DFT results

1. YScAg₄ [#12], +1.5% biaxial strain in the (010) plane, other dimensions held: hybrid DFT (HSE06) calculated band-gap energy 0.0 eV
2. ZnAg₃ [#47], on the lattice of MgAg3: DFT (LDA) mean density of states in a window of roughly ±0.2 eV centred on EF 0.301 states/eV per atom, avg. Fermi velocity vF 11.10 10⁵ m/s
3. LiKMoO₄ [#82]: DFT (r2SCAN) (remark: without LO-TO splitting) maximum zone-center phonon frequency (no LO-TO splitting) 922 cm⁻¹
4. full-Heusler TiFe₂Ge [#225], on the lattice of TiFe2Si: BEEF-vdW calculated minimum direct energy gap 0.242 eV
5. Hf₃ZrO₈ [#115], -0.75% biaxial strain in the (100) plane: PBE0-1/3 calculated minimum direct energy gap 7.578 eV
6. Mg₂CuInSe₄ [#121]: DFT (PBEsol) directional harmonic mean hole mass ⟨1/mh*⟩⁻¹ 0.309 m0, arithmetic mean of the Voigt and Reuss shear moduli 17.77 GPa, isotropic Young's modulus in the Voigt–Reuss–Hill (VRH) scheme 48.06 GPa, C11 67.78 GPa, C12 48.53 GPa
7. Mo₂RuAl₃ [#194], on the lattice of Nb2RuAl3: HSE12s+SOC calculated band-gap energy 0.0 eV
8. Co₂PtNiAl₂ [#99]: BEEF-vdW mean density of states in a window of roughly ±0.2 eV centred on EF 0.828 states/eV per atom, spin polarization near the Fermi level -42.80 %, arithmetic mean of the Voigt and Reuss shear moduli 84.22 GPa, isotropic Young's modulus in the Voigt–Reuss–Hill (VRH) scheme 218.0 GPa, C11 257.7 GPa, C12 120.6 GPa